Calculated properties

Crystal; Space group; System; Functional; Mean atomic volume [Å³/atom]
MnCdS₂; Cm, monoclinic; biaxial ε_∥ = +0.5%, (100) plane; PBEsol; 22.4
Ir₃ZrY₂; P4/mmm, tetragonal; biaxial ε_∥ = +2%, (001) plane; r2SCAN; 19.7
ScLiK₂Br₆; P4/mcc, tetragonal; -; PBEsol; 28.9
Rh₂RuHf₃; P4/mmm, tetragonal; at a pressure of 4 GPa; PET-OMat-S (machine-learned potential); 16.9
Sn₄Fe; P4/mcc, tetragonal; -; N12; 21.9
SnZrScN; P6̄m2, hexagonal; -; MACE-MPA-0 (machine-learned potential); 17.3
copper(I) dicyanamide; Cmcm, orthorhombic; uniaxial [001] strain of -2%; HSE06+D3; 14.4
InCdAsS; R3m, rhombohedral; -; SOGGA; 26.3
ordered NaSi₀.₇₅Ge₀.₂₅; Pmm2, orthorhombic; biaxial ε_∥ = -0.5%, (010) plane; r2SCAN; 23.7
Sn₂Al₃RhLa₃; P6̄2m, hexagonal; -; PET-MAD-S 1.6 (machine-learned potential); 24.8
Cu₄IrTi; F4̄3m, cubic; biaxial ε_∥ = +1.2%, (001) plane; r2SCAN+rVV10+SOC; 12.5
Ti2PdNi3Al2; P3m1; -1% uniaxial strain along [1-100]; PET-OMAD-S (machine-learned potential); 13.5